1. NaLi3TiS4 (P-43m): r2SCAN meta-GGA (remark: without LO-TO splitting) highest phonon wavenumber at q = 0 (without LO–TO splitting) 501 cm⁻¹